DFT results

- HgVO3 (P-1): HSEsol magnetic moment per atom 0.00 μB per atom
- Mg2TiCl6 (Pnnm): r2SCAN+U+rVV10 formation energy from the elements -2.05 eV atom⁻¹
- LaBiFe2O6 (R3): derived from displacements and Berry phases for the dielectric response (r2SCAN+U) mean polar phonon frequency 120 cm-1
- AlSb (Pm-3n): DD-r2SCANH with spin-orbit coupling difference between the lowest direct and fundamental band gaps (E_dir − Eg) in DD-r2SCANH 0.13 eV
- TiPdSb (F-43m): r2SCAN, from the Fermi surface ⟨ħω_p⟩ 1.26 eV
- FeAlBP3O12 (P63), temperature: 300: Boltzmann equation in PET-OMat, on a structure that the potential relaxed and DFT didn't (remark: without scattering by spins) b-axis lattice thermal conductivity at 300 K (machine-learned interatomic potential, phonon BTE) 4.29 W/(m·K), lattice contribution to the c-axis thermal conductivity at 300 K from Boltzmann transport theory with a machine learning potential (MLP) 6.29 W/(m·K)
- In2Ga3O6N (Pmma): Boltzmann equation in r2SCAN proportion of κL due to wave-like phonon tunnelling at 300 K (Boltzmann equation, r2SCAN) 4.34 %, average phonon linewidth-to-frequency ratio at 300 K from the Boltzmann transport equation with r2SCAN 1.52 %, average lattice thermal conductivity at 300 K (r2SCAN) 14.7 W/(m·K)
- Rh3InBi2(10-11) surface (P-6c2): r2SCAN+rVV10 surface formation energy 1.25 J/m^2
- RbCu3O2 (P-3m1), temperature: 300: Boltzmann equation in PET-MAD, on a structure that the potential relaxed and DFT didn't wave-like tunneling fraction of κL at 300 K from the Boltzmann transport equation with a machine learning potential 14.82 %, proportion of heat-carrying phonon scattering due to 4-phonon interactions at 300 K (Peierls-Boltzmann equation, machine-learning force field) 19.2 %, phonon MFP at 50% of cumulative κL at 300 K from the Boltzmann transport equation with an MLIP 2.4 nm, aa component of the lattice thermal conductivity tensor at 300 K (phonon Boltzmann equation, ML interatomic potential) 1.46 W/(m·K), b-axis lattice thermal conductivity at 300 K (machine-learned interatomic potential, phonon BTE) 1.46 W/(m·K), lattice contribution to the c-axis thermal conductivity at 300 K from Boltzmann transport theory with a machine learning potential (MLP) 0.54 W/(m·K)
- Ra2SiO4 (Pnma): r2SCAN B0 76 GPa
- Cd3Ge2Te3Se2 (R3m): a fit to the RPA's screening (on r2SCAN's bands) screening parameter 1.15 Å⁻¹
- Hg5Zn7S12 (P21): r2SCANh theoretical direct gap Eg^dir 1.89 eV, theoretical Eg (with SOC) 1.89 eV, D_calc 5.82 g/cc, energy relative to competing phases 20 meV atom⁻¹
- OsB4 (P42/nmc), temperature: 300: Boltzmann equation in the hybrid HSE06 directionally averaged HSE06 κL at 300 K 88.7 W/(m·K), min. principal κL (300 K, BTE, HSE06) 87.05 W/(m·K), highest-to-lowest directional ratio of lattice thermal conductivity κl at 300 K obtained by solving the BTE with HSE06 1.03, average phonon linewidth-to-frequency ratio at 300 K from the Boltzmann transport equation with HSE06 0.32 %, off-diagonal share of the lattice thermal conductivity at 300 K in an HSE06 BTE calculation 0.17 %
- rhombohedral Ca3SiO5 (R3m): PBE0 static dielectric constant 9.7
- cubic BAs, carriers: holes, per-atom: 0.1: r2SCAN r2SCAN superconducting transition temperature at a doping of 0.1 holes per atom 0.7 K, superconducting Tc from an anisotropic r2SCAN calculation at a hole concentration of 0.1 per atom 0.7 K, e-ph coupling parameter for 0.1 doped holes per atom using the r²SCAN functional 0.35, r2SCAN ωln for hole doping of 0.1 per atom 48.3 meV
- Al7Sb9 (F-43m): r2SCAN+rVV10 magnetic moment per atom 0.00 μB per atom
- RbLiHgTe2 (Pnma): HSE06+D3 magnetic moment per atom 0.00 μB per atom
- tetragonal BiOI: r2SCAN shear elastic modulus 16 GPa, Young's modulus of elasticity 40 GPa
- VOF (I4/m), temperature: 300: HSE06 HSE06-BTE ratio of four-phonon to total scattering for heat-conducting modes at T = 300 K 4.0 %, phonon mean free path at 50% cumulative lattice thermal conductivity at 300 K (BTE, HSE06) 28.1 nm
- Li18ZnNi3Mn4(CO3)8F18 (P-1): r2SCAN formation energy from the elements -2.31 eV atom⁻¹
- MgWO4 (C2/m): r2SCAN+U formation energy from the elements -2.55 eV atom⁻¹ [experimental value: MgWO4 (P2/c): formation enthalpy = -1517 kJ/mol, or -2.6206 eV/atom (298 K)]
- Sm2VO5 (Pnma), temperature: 300: r2SCAN+U (remark: without scattering by spins) r2SCAN+U Boltzmann-transport lattice thermal conductivity κl along the highest-κ direction at 300 K 10.00 W/(m·K), r2SCAN+U BTE mean phonon thermal conductivity at 300 K neglecting phonon-isotope scattering 7.08 W/(m·K), κL along a at 300 K (BTE, r2SCAN+U) 5.14 W/(m·K), b-axis lattice thermal conductivity κl at T = 300 K from Boltzmann transport theory at the r²SCAN+U level 10.00 W/(m·K), phonon thermal conductivity in the c direction at 300 K from the BTE with r2SCAN+U force constants 5.82 W/(m·K)
- Ca4CoHf5Ti5TaO28 (P1): r2SCAN+rVV10 theoretical band-gap energy 2.18 eV
- YO (R-3m): r2SCAN with the coupling to phonons linear specific heat coefficient γel (r2SCAN, incl. any SOC correction) 0.93 mJ/(mol K²)